| compound | space group | system | functional | result | observed |
|---|---|---|---|---|---|
| Cs2Cu3Se3 | P4/nmm | - | r2SCAN | crystallographic density D_x 5.64 g/cm3; signed distance to the hull of all other phases (positive above) 51 meV per atom; cohesive energy E_c 3.24 eV/atom; electronic DOS g(E_F) 0.52 per eV per atom | - |
| ThS2 | P-62m | - | r2SCAN | crystallographic density D_x 7.29 g/cm3; cohesive energy E_c 6.22 eV/atom | ThS2 (Pnma): density 7.3 g/cm³ (pycnometry), cohesive energy 6.15 eV per atom (heats of formation) |
| orthorhombic Y3Ni2Ge3Si | Amm2 | - | r2SCAN | crystallographic density D_x 6.09 g/cm3; cohesive energy E_c 5.01 eV/atom; electronic DOS g(E_F) 0.58 per eV per atom | - |
| Tl2ZnI4 | P21 | - | PBE | crystallographic density D_x 5.37 g/cm3; signed distance to the hull of all other phases (positive above) -1 meV per atom; cohesive energy E_c 2.14 eV/atom | - |
| Mg2VO3 | P-3m1 | - | r2SCAN | crystallographic density D_x 4.30 g/cm3; signed distance to the hull of all other phases (positive above) 18 meV per atom; cohesive energy E_c 5.48 eV/atom | - |
| K3Cu8Te2S4 | C2/m | - | r2SCAN | crystallographic density D_x 4.97 g/cm3; signed distance to the hull of all other phases (positive above) 3 meV per atom; cohesive energy E_c 3.52 eV/atom; electronic DOS g(E_F) 0.27 per eV per atom | - |
| tetragonal Fe2TeCl2 | I-4m2 | - | r2SCAN+U+rVV10 | crystallographic density D_x 4.00 g/cm3 | - |
| rhombohedral CoRhF6 | R-3 | - | r2SCAN | crystallographic density D_x 4.86 g/cm3; signed distance to the hull of all other phases (positive above) -12 meV per atom; cohesive energy E_c 3.92 eV/atom | - |
| tetragonal Ru4Al3B2 | P4/mmm | - | r2SCAN | crystallographic density D_x 7.99 g/cm3; signed distance to the hull of all other phases (positive above) -51 meV per atom; cohesive energy E_c 6.01 eV/atom; electronic DOS g(E_F) 0.25 per eV per atom | - |
| thortveitite-type calcium pyroarsenate | - | - | r2SCAN | crystallographic density D_x 3.59 g/cm3; cohesive energy E_c 4.98 eV/atom | - |
| orthorhombic ScZrCoNiGa2 | Pmn21 | NM calculation | PBE | crystallographic density D_x 6.90 g/cm3; cohesive energy E_c 4.81 eV/atom; electronic DOS g(E_F) 0.66 per eV per atom | - |
| hexagonal ScPt2Be3 | P6/mmm | - | r2SCAN | crystallographic density D_x 9.61 g/cm3; electronic DOS g(E_F) 0.444 per eV per atom | - |
| orthorhombic RbAuSe | Cmcm | - | PBE | crystallographic density D_x 5.63 g/cm3; signed distance to the hull of all other phases (positive above) -43 meV per atom; cohesive energy E_c 2.91 eV/atom | - |
| trigonal LaOsI | P-3m1 | - | r2SCAN+rVV10 | crystallographic density D_x 7.98 g/cm3; signed distance to the hull of all other phases (positive above) 56 meV per atom; cohesive energy E_c 5.66 eV/atom; electronic DOS g(E_F) 0.43 per eV per atom | - |
| monoclinic KGdGeS4 | P21 | - | r2SCAN | crystallographic density D_x 3.64 g/cm3; signed distance to the hull of all other phases (positive above) -27 meV per atom; cohesive energy E_c 4.39 eV/atom | - |
| monoclinic BC2N | Pm | - | r2SCAN+rVV10 | crystallographic density D_x 2.31 g/cm3; signed distance to the hull of all other phases (positive above) 246 meV per atom; cohesive energy E_c 7.09 eV/atom | - |
| hexagonal LiCaSn | P-6m2 | - | PBE | crystallographic density D_x 3.64 g/cm3; signed distance to the hull of all other phases (positive above) -8 meV per atom; cohesive energy E_c 2.80 eV/atom; electronic DOS g(E_F) 0.37 per eV per atom | - |
| triclinic BaZnSn2Se6 | P1 | - | r2SCAN | crystallographic density D_x 5.10 g/cm3; signed distance to the hull of all other phases (positive above) 34 meV per atom; cohesive energy E_c 3.41 eV/atom | - |
| monoclinic KNa4BiO5 | C2/m | - | r2SCAN+rVV10 | crystallographic density D_x 4.19 g/cm3; signed distance to the hull of all other phases (positive above) 33 meV per atom; cohesive energy E_c 3.51 eV/atom | - |
| orthorhombic IrSbSe2S | Pnma | - | r2SCAN+rVV10 | crystallographic density D_x 7.62 g/cm3; signed distance to the hull of all other phases (positive above) 46 meV per atom; cohesive energy E_c 4.15 eV/atom | - |
| orthorhombic K2MnSe2 | Ibam | - | r2SCAN+rVV10 | crystallographic density D_x 3.29 g/cm3; cohesive energy E_c 3.43 eV/atom | - |
| cubic CaCu3O4 | Pm-3n | - | r2SCAN | crystallographic density D_x 5.74 g/cm3; cohesive energy E_c 4.54 eV/atom | - |
| trigonal La8Bi3I8 | P-3m1 | - | r2SCAN | crystallographic density D_x 5.67 g/cm3; signed distance to the hull of all other phases (positive above) 31 meV per atom; cohesive energy E_c 4.00 eV/atom; electronic DOS g(E_F) 0.36 per eV per atom | - |
| orthorhombic YPtSn | Pnma | - | r2SCAN | crystallographic density D_x 10.21 g/cm3; signed distance to the hull of all other phases (positive above) 12 meV per atom; cohesive energy E_c 5.52 eV/atom; electronic DOS g(E_F) 0.42 per eV per atom | - |